First-principles data

compound & symmetry & case & theory & remark & WF [eV] & observed \\
\hline
(100) NbCu2 surface & I4/mmm, No. 139 & 4.1 Å thick layer & DFT (LDA) & - & 4.62 & - \\
(100) ScPd4Au surface & Cmmm, No. 65 & 8.0 Å thick layer & DFT-r2SCAN & - & 4.55 & - \\
ReO3 & P6/mmm & (10-10) surface, 9.3 Å film & DFT-HSE06 & - & 6.94 & ReO3 (Pm-3m): work function = 6.75 eV (film, polycrystalline) \\
MoPt2Si2Ge & - & slab model of the (010) surface, about 9 Å thick, orientation given in the ordered crystal's axes, with tin in place of the outermost silicon & DFT-HSE06 & - & 4.43 & - \\
(11-20) MgYAu2Zn2 surface & P-3m1, No. 164 & 4.4 Å thick layer & DFT-HSE06 & - & 4.05 & - \\
(110) Co6Ni3Cu surface & Amm2, No. 38 & 7.6 Å thick layer & HSEsol & doubtful: the run may have ended in a false, metastable or unconverged electronic or spin state & 4.25 & - \\
(010) TiV2Mn surface & Immm, No. 71 & 12.4 Å thick layer & DFT-PBEsol & - & 4.64 & - \\
(10-10) YCuIn surface & P-62m, No. 189 & 6.4 Å thick layer & SG4 & - & 3.12 & - \\
FeCo2Pt & P4mm & (110) surface, 5.6 Å film & DFT-r2SCAN & - & 4.84 & - \\
(001) YCo4Sn6 surface & I-42m, No. 121 & 13.9 Å thick layer & OFR2 & - & 4.64 & - \\
(100) LaIrPtSi2 surface & P4/nmm, No. 129 & 6.3 Å thick layer & DFT-HSE06 & - & 3.99 & - \\
(101) Ti4TaRu5 surface & P4/mmm, No. 123 & 12.0 Å thick layer & GAM & - & 3.59 & - \\
(100) LaNi9In2 surface & P4/mbm, No. 127 & 12.3 Å thick layer & AM05 & doubtful & 4.28 & - \\
(11-20) TiTaAlN surface & P-6m2, No. 187 & 7.5 Å thick layer & DFT-PBEsol & - & 3.60 & - \\
(10-10) Sc2ZrAl6 surface & P6/mmm, No. 191 & 13.3 Å thick layer & DFT-HSE06 & - & 4.31 & - \\
(001) NbRhPt3 surface & Cmcm, No. 63 & 5.8 Å thick layer & r2SCAN+SOC & - & 4.91 & - \\
U2AsN2 & P-3m1 & (11-20) surface, 5.7 Å film & DFT (LDA) & - & 3.23 & - \\
(010) Y2ScAu surface & Imm2, No. 44 & 7.6 Å thick layer & DFT-PBEsol & - & 3.50 & - \\
(110) Y2CuGa surface & P4/mmm, No. 123 & 4.9 Å thick layer & r2SCAN+SOC & - & 3.28 & - \\
scandium monogermanide & - & slab model of the (001) surface, ~10 Å thick, outermost Sc replaced by Y & r2SCAN-L & - & 2.72 & - \\
Y5NiAu4 & P4/mmm & (110) surface, 9.9 Å film & DFT-PBEsol & - & 3.32 & - \\
(010) HfCoSi surface & Pnma, No. 62 & 9.5 Å thick layer & DFT-PBEsol & - & 4.47 & - \\
(001) CoPd2 surface & I4/mmm, No. 139 & 22.2 Å thick layer & r2SCAN+rVV10 & - & 4.79 & - \\
(110) CoPt2Ni surface & P4/mmm, No. 123 & 5.7 Å thick layer & DFT-r2SCAN & - & 5.14 & - \\